Computed values

amorphous P8Se92 was studied in r²SCAN+rVV10 (remark: a learned potential made the glass), where its harmonic heat capacity at 100 K equals 0.233 J/(g K), its harmonic heat capacity at 150 K equals 0.274 J/(g K), its harmonic heat capacity at 200 K equals 0.295 J/(g K), its harmonic heat capacity at 250 K equals 0.307 J/(g K), its harmonic heat capacity at 300 K equals 0.314 J/(g K) and its harmonic heat capacity at 400 K equals 0.321 J/(g K).

amorphous Si0.63Y0.25Al0.12O1.815 was studied in r²SCAN+rVV10 (remark: a learned potential made the glass), where its harmonic heat capacity at 500 K equals 0.792 J/(g K) and its harmonic heat capacity at 600 K equals 0.837 J/(g K).

Within r²SCAN+rVV10, a-SnO$_{2}$-ZnO-WO$_{3}$ (molar ratio 58:27:15) (remark: a learned potential made the glass) is found to have a harmonic heat capacity at 500 K of 0.443 J/(g K) and a harmonic heat capacity at 600 K of 0.458 J/(g K).

amorphous Sb40Se32Te28 was studied in r²SCAN+rVV10 (remark: a learned potential made the glass), where its harmonic heat capacity at 100 K equals 0.184 J/(g K), its harmonic heat capacity at 150 K equals 0.205 J/(g K), its harmonic heat capacity at 200 K equals 0.214 J/(g K), its harmonic heat capacity at 250 K equals 0.219 J/(g K), its harmonic heat capacity at 300 K equals 0.221 J/(g K) and its harmonic heat capacity at 400 K equals 0.224 J/(g K).

a-In$_{2}$O$_{3}$-Ga$_{2}$O$_{3}$-HfO$_{2}$ (molar ratio 49.5:33.9:16.5) was studied in r²SCAN+rVV10 (remark: a learned potential made the glass), where its harmonic heat capacity at 500 K equals 0.445 J/(g K) and its harmonic heat capacity at 600 K equals 0.459 J/(g K).

amorphous Zr0.85La0.15OxNy (N/(N+O) = 0.2) was studied in r²SCAN+rVV10 (remark: a learned potential made the glass), where its harmonic heat capacity at 500 K equals 0.492 J/(g K) and its harmonic heat capacity at 600 K equals 0.507 J/(g K).

amorphous As8S32Te60 was studied in r²SCAN+rVV10 (remark: a learned potential made the glass), where its harmonic heat capacity at 500 K equals 0.264 J/(g K) and its harmonic heat capacity at 600 K equals 0.265 J/(g K).

amorphous Si0.84Ba0.06B0.05La0.05OxNy (N/(N+O) = 0.22) was studied in r²SCAN+rVV10 (remark: a learned potential made the glass), where its harmonic heat capacity at 500 K equals 0.807 J/(g K) and its harmonic heat capacity at 600 K equals 0.861 J/(g K).

amorphous Al0.45B0.39Si0.16OxNy (N/(N+O) = 0.46) was studied in r²SCAN+rVV10 (remark: a learned potential made the glass), where its harmonic heat capacity at 100 K equals 0.226 J/(g K), its harmonic heat capacity at 150 K equals 0.395 J/(g K), its harmonic heat capacity at 200 K equals 0.549 J/(g K), its harmonic heat capacity at 250 K equals 0.682 J/(g K), its harmonic heat capacity at 300 K equals 0.795 J/(g K) and its harmonic heat capacity at 400 K equals 0.965 J/(g K).

Within DFT-r2SCAN, amorphous W80Mo20 (remark: a learned potential made the glass; some cells are partly ordered) is found to have a harmonic heat capacity at 100 K of 0.105 J/(g K), a harmonic heat capacity at 150 K of 0.126 J/(g K), a harmonic heat capacity at 200 K of 0.136 J/(g K), a harmonic heat capacity at 250 K of 0.141 J/(g K), a harmonic heat capacity at 300 K of 0.143 J/(g K) and a harmonic heat capacity at 400 K of 0.146 J/(g K).

Within DFT-r2SCAN, amorphous Co74Ga5P21 (remark: a learned potential made the glass) is found to have a harmonic heat capacity at 100 K of 0.234 J/(g K), a harmonic heat capacity at 150 K of 0.323 J/(g K), a harmonic heat capacity at 200 K of 0.372 J/(g K), a harmonic heat capacity at 250 K of 0.401 J/(g K), a harmonic heat capacity at 300 K of 0.418 J/(g K) and a harmonic heat capacity at 400 K of 0.438 J/(g K).

Within r²SCAN+rVV10, amorphous Ge29Sb12Se37S22 (remark: a learned potential made the glass) is found to have a harmonic heat capacity at 100 K of 0.226 J/(g K), a harmonic heat capacity at 150 K of 0.275 J/(g K), a harmonic heat capacity at 200 K of 0.301 J/(g K), a harmonic heat capacity at 250 K of 0.315 J/(g K), a harmonic heat capacity at 300 K of 0.324 J/(g K) and a harmonic heat capacity at 400 K of 0.333 J/(g K).

amorphous B0.6N0.4 (mass density 2.518 g cm⁻³) was studied in r²SCAN+rVV10 (remark: a learned potential made the glass), where its harmonic heat capacity at 500 K equals 1.39 J/(g K) and its harmonic heat capacity at 600 K equals 1.54 J/(g K).

amorphous Ge46S49Te5 was studied in r²SCAN+rVV10 (remark: a learned potential made the glass), where its harmonic heat capacity at 100 K equals 0.258 J/(g K), its harmonic heat capacity at 150 K equals 0.329 J/(g K), its harmonic heat capacity at 200 K equals 0.371 J/(g K), its harmonic heat capacity at 250 K equals 0.395 J/(g K), its harmonic heat capacity at 300 K equals 0.410 J/(g K) and its harmonic heat capacity at 400 K equals 0.426 J/(g K).

Within r²SCAN+rVV10, amorphous Sb24Ge23In15Te38 (remark: a learned potential made the glass) is found to have a harmonic heat capacity at 500 K of 0.221 J/(g K) and a harmonic heat capacity at 600 K of 0.222 J/(g K).

Within r²SCAN+rVV10, amorphous Si0.77Ca0.23O1.77 (remark: a learned potential made the glass) is found to have a harmonic heat capacity at 100 K of 0.281 J/(g K), a harmonic heat capacity at 150 K of 0.431 J/(g K), a harmonic heat capacity at 200 K of 0.552 J/(g K), a harmonic heat capacity at 250 K of 0.652 J/(g K), a harmonic heat capacity at 300 K of 0.733 J/(g K) and a harmonic heat capacity at 400 K of 0.856 J/(g K).

Within r²SCAN+rVV10, amorphous Hf0.54Y0.38Al0.08OxNy (N/(N+O) = 0.19) (remark: a learned potential made the glass) is found to have a harmonic heat capacity at 100 K of 0.136 J/(g K), a harmonic heat capacity at 150 K of 0.202 J/(g K), a harmonic heat capacity at 200 K of 0.253 J/(g K), a harmonic heat capacity at 250 K of 0.290 J/(g K), a harmonic heat capacity at 300 K of 0.318 J/(g K) and a harmonic heat capacity at 400 K of 0.352 J/(g K).

amorphous Si0.56Zr0.23B0.21OxNy (N/(N+O) = 0.4) was studied in r²SCAN+rVV10 (remark: a learned potential made the glass), where its harmonic heat capacity at 100 K equals 0.202 J/(g K), its harmonic heat capacity at 150 K equals 0.329 J/(g K), its harmonic heat capacity at 200 K equals 0.439 J/(g K), its harmonic heat capacity at 250 K equals 0.532 J/(g K), its harmonic heat capacity at 300 K equals 0.610 J/(g K) and its harmonic heat capacity at 400 K equals 0.726 J/(g K).

amorphous In13Sb55Se32 was studied in r²SCAN+rVV10 (remark: a learned potential made the glass), where its harmonic heat capacity at 100 K equals 0.187 J/(g K), its harmonic heat capacity at 150 K equals 0.209 J/(g K), its harmonic heat capacity at 200 K equals 0.219 J/(g K), its harmonic heat capacity at 250 K equals 0.224 J/(g K), its harmonic heat capacity at 300 K equals 0.226 J/(g K) and its harmonic heat capacity at 400 K equals 0.229 J/(g K).

Within r²SCAN+rVV10, amorphous Ge19Se8Te73 (remark: a learned potential made the glass) is found to have a harmonic heat capacity at 500 K of 0.218 J/(g K) and a harmonic heat capacity at 600 K of 0.218 J/(g K).

Within r²SCAN+rVV10, amorphous Al80Si20 oxide (remark: a learned potential made the glass) is found to have a harmonic heat capacity at 100 K of 0.226 J/(g K), a harmonic heat capacity at 150 K of 0.396 J/(g K), a harmonic heat capacity at 200 K of 0.546 J/(g K), a harmonic heat capacity at 250 K of 0.672 J/(g K), a harmonic heat capacity at 300 K of 0.773 J/(g K) and a harmonic heat capacity at 400 K of 0.916 J/(g K).

amorphous Sn68In16Zn16 oxide was studied in r²SCAN+rVV10 (remark: a learned potential made the glass), where its harmonic heat capacity at 100 K equals 0.163 J/(g K), its harmonic heat capacity at 150 K equals 0.242 J/(g K), its harmonic heat capacity at 200 K equals 0.303 J/(g K), its harmonic heat capacity at 250 K equals 0.349 J/(g K), its harmonic heat capacity at 300 K equals 0.382 J/(g K) and its harmonic heat capacity at 400 K equals 0.424 J/(g K).

amorphous Ge36Si14Se50 was studied in r²SCAN+rVV10 (remark: a learned potential made the glass), where its harmonic heat capacity at 500 K equals 0.348 J/(g K) and its harmonic heat capacity at 600 K equals 0.351 J/(g K).

amorphous Al0.76Hf0.13Zr0.11OxNy (N/(N+O) = 0.37) was studied in r²SCAN+rVV10 (remark: a learned potential made the glass), where its harmonic heat capacity at 100 K equals 0.165 J/(g K), its harmonic heat capacity at 150 K equals 0.279 J/(g K), its harmonic heat capacity at 200 K equals 0.380 J/(g K), its harmonic heat capacity at 250 K equals 0.462 J/(g K), its harmonic heat capacity at 300 K equals 0.527 J/(g K) and its harmonic heat capacity at 400 K equals 0.615 J/(g K).

a-La$_{2}$O$_{3}$-GeO$_{2}$-TiO$_{2}$-Ta$_{2}$O$_{5}$ (molar ratio 20.1:35.1:35.1:9.7) was studied in r²SCAN+rVV10 (remark: a learned potential made the glass), where its harmonic heat capacity at 100 K equals 0.177 J/(g K), its harmonic heat capacity at 150 K equals 0.261 J/(g K), its harmonic heat capacity at 200 K equals 0.325 J/(g K), its harmonic heat capacity at 250 K equals 0.373 J/(g K), its harmonic heat capacity at 300 K equals 0.409 J/(g K) and its harmonic heat capacity at 400 K equals 0.456 J/(g K).

Within r²SCAN+rVV10, amorphous Al0.6Hf0.28Si0.12OxNy (N/(N+O) = 0.3) (remark: a learned potential made the glass) is found to have a harmonic heat capacity at 100 K of 0.148 J/(g K), a harmonic heat capacity at 150 K of 0.243 J/(g K), a harmonic heat capacity at 200 K of 0.326 J/(g K), a harmonic heat capacity at 250 K of 0.393 J/(g K), a harmonic heat capacity at 300 K of 0.447 J/(g K) and a harmonic heat capacity at 400 K of 0.520 J/(g K).

Within r²SCAN+rVV10, amorphous Ge34As29Se37 (remark: a learned potential made the glass) is found to have a harmonic heat capacity at 100 K of 0.222 J/(g K), a harmonic heat capacity at 150 K of 0.270 J/(g K), a harmonic heat capacity at 200 K of 0.293 J/(g K), a harmonic heat capacity at 250 K of 0.305 J/(g K), a harmonic heat capacity at 300 K of 0.312 J/(g K) and a harmonic heat capacity at 400 K of 0.320 J/(g K).

Within r²SCAN+rVV10, amorphous Ge9Se91 (remark: a learned potential made the glass) is found to have a harmonic heat capacity at 500 K of 0.312 J/(g K) and a harmonic heat capacity at 600 K of 0.314 J/(g K).

Within DFT-r2SCAN, amorphous Al18B22Co55Sc5 (remark: a learned potential made the glass) is found to have a harmonic heat capacity at 100 K of 0.232 J/(g K), a harmonic heat capacity at 150 K of 0.345 J/(g K), a harmonic heat capacity at 200 K of 0.418 J/(g K), a harmonic heat capacity at 250 K of 0.466 J/(g K), a harmonic heat capacity at 300 K of 0.497 J/(g K) and a harmonic heat capacity at 400 K of 0.535 J/(g K).

Within r²SCAN+rVV10, amorphous As40Ge11Te49 (remark: a learned potential made the glass) is found to have a harmonic heat capacity at 500 K of 0.245 J/(g K) and a harmonic heat capacity at 600 K of 0.246 J/(g K).

Within r²SCAN+rVV10, amorphous Ta60Si40 oxide (remark: a learned potential made the glass) is found to have a harmonic heat capacity at 500 K of 0.442 J/(g K) and a harmonic heat capacity at 600 K of 0.463 J/(g K).

Within r²SCAN+rVV10, amorphous Zr0.7La0.3OxNy (N/(N+O) = 0.2) (remark: a learned potential made the glass) is found to have a harmonic heat capacity at 100 K of 0.171 J/(g K), a harmonic heat capacity at 150 K of 0.257 J/(g K), a harmonic heat capacity at 200 K of 0.321 J/(g K), a harmonic heat capacity at 250 K of 0.367 J/(g K), a harmonic heat capacity at 300 K of 0.399 J/(g K) and a harmonic heat capacity at 400 K of 0.439 J/(g K).